Crystal	Symmetry	Method	DOS at the Fermi level [per eV per atom]
Np2Pt2In	P4/mbm	r2SCAN	0.69
Ca12MgAg6	Im-3	r2SCAN	0.87
La2ScSb2	P4/mbm	r2SCAN+rVV10	0.86
Ba4AgAu3	Pm	r2SCAN	0.64
Mg2Pt4Al3	Cmce	r2SCAN	0.32
HfGa2Ge	I4/mmm	r2SCAN	0.57
Ti3Ni	Cmcm	r2SCAN	0.82
ScPdB4	Pbam	r2SCAN	0.32
MnRu4Al3	Pmmm	r2SCAN	0.74
Y2IrGa	P4/mmm	r2SCAN	0.43
LaZn2Al3	C2/m	r2SCAN	0.30
NbGe2	I4/mmm	r2SCAN	0.29